Computed values

1. FeNi3 [I4/mmm, #139], (100) surface plane, 5.3 Å thick: GGA-PBE workfunction 4.72 eV
2. WNbSi4 [C2/m, #12], (100) surface plane, 8.0 Å thick: GGA-PBE N(E) within ~0.2 eV of EF 0.597 states/eV per atom